Task: estimate the DFT (r2SCAN) result for Zn4OF6 [P42/nmc].
Answer: m*<sub>DOS</sub> (electrons) 0.40 mₑ, effective density of states in the conduction band at 300 K 6.4e+18 cm⁻³, spacing of the two lowest CBs 3.40 eV, hole effective mass m<sub>h</sub>* 4.0 mₑ, valence band DOS mass 8.0 mₑ and valence-band effective DOS at 300 K 5.7e+20 cm⁻³